tetragonal Cs2IrClBr5(1 0 0) surface (I4mm), 3.7 Å film | r2SCAN+D3(BJ)-ATM | ionization potential: 5.9 eV
cubic W3Ga (Pm-3n) | r2SCAN | formation energy: 0.0 eV per atom
orthorhombic AgAlSnSe4 (Imma), Hg_{Al} center, 1 in 4 | HSE06 | theoretical gap between filled and empty levels: 0.000 eV
body-centered cubic tantalum(0 0 1) surface, 4.9 Å film | WC | work function: 3.8 eV [lab value: work function 4.15 eV (single crystal, (001) face)]
AgCrTe2 (R-3m), (11-20) surface, 5.9 Å film | PBEsol | surface energy: 0.5 J/m²
cubic Ra2LaOsO6 (Fm-3m) | HSE06 (remark: not the ground state; doubtful: it includes the strain energy of another functional's geometry) | formation energy: -2.4 eV per atom
hexagonal Hf6Sn2Ge (P-62m) | PBEsol | volume: 21 Å³ per atom
LN-type zinc metatitanate, Sn_{Ti} center, 1 in 8 | r2SCAN | substitution energy: 4.6 eV